Simulation summary

crystal & case & functional & remark & average initial-state O 1s BE shift vs. the same atoms in the defect-free cell [eV] \\
\hline
underdense amorphous InGaZnO$_{4}$ of density 4.75 g/cm³ & 10 non-hydroxyl O atoms (those within 4 Å of the defect) at interstitial H (charge -1; as a hydroxyl; nearest metals Zn at 2.3 Å, Ga at 2.3 Å, In at 2.6 Å, In at 2.8 Å and In at 2.8 Å) & DFT (r2SCAN) & not checked against measurements; a learned potential made the glass; it may ionize in a larger cell; metals trap two of the electrons, and in HSE06 such forms are almost never as stable as charge +1; includes a lasting rearrangement of the glass; without the cell's charged background, about 0.2 eV higher per unit of positive charge & -0.28 \\